crystal; case; functional; remark; result
isolated slab with 8 metal-atom layers built from bulk ferroelectric Pca21 Hf₀.₅Zr₀.₅O₂ in the (011) orientation; polar axis c, Hf and Zr in alternate planes, at -3% biaxial strain, bare, faces named by its polarization as cut; r²SCAN+rVV10; "not checked against measurements; the film left that phase as it relaxed, and what it became depends on the search"; "excess energy per surface area (mean of both faces, relative to the equally strained crystal) 1.568 J/m²; energy relative to the bulk monoclinic (P21/c) phase without strain 546.8 meV per cation; vacuum level at the polarization's positive face minus that at its negative face 0.00 eV"
cubic ZrO₂ (111) slab model (space group P4̄3m, 5 cation layers, no substrate); 2 O removed per 45 Å² of each surface, with 2 F added in place of each; PBEsol on r²SCAN+rVV10 geometries; "not checked against measurements; the film left that phase as it relaxed, and what it became depends on the search"; "excess energy per surface area (mean of both faces, relative to the crystal and free HF and H2O at 0 K) -0.333 J/m²; energy relative to the bulk monoclinic (P21/c) phase and free HF and H2O at 0 K 6.4 meV per cation; magnitude of the difference between its faces' vacuum levels 0.00 eV"
isolated slab with 6 metal-atom layers built from bulk ferroelectric Pca21 HfO₂ in the (001) orientation; bulk polarization along c, both surfaces with 1 HF adsorbed apiece per 26 Å² cell, surface polarity assigned as cleaved; r²SCAN on r²SCAN+rVV10 geometries; "not checked against measurements; the film left that phase as it relaxed, and what it became depends on the search"; "excess energy per surface area (mean of both faces, relative to the crystal and free HF at 0 K) 0.248 J/m²; energy relative to the bulk monoclinic (P21/c) phase and free HF at 0 K 129.3 meV per cation"
freestanding (0001)-oriented film of wurtzite AlN (P63mc, 6 cation layers thick); (2×2) surface cell of 33 Å², F⁻ added to the positive face and H⁺ to the negative face, 4 of each; r²SCAN+rVV10; "not checked against measurements; unsure, as the film's gap is nearly or fully closed in r2SCAN+rVV10; includes the effect of the field from its faces' net charge"; "excess energy per surface area (mean of both faces, relative to the crystal and free HF at 0 K) 0.168 J/m²; energy relative to the bulk wurtzite (P63mc) phase and free HF at 0 K 29.2 meV per cation; energy change from the bare film (per pair of charges put on the faces, taking up HF, negative if favorable) -3.988 eV"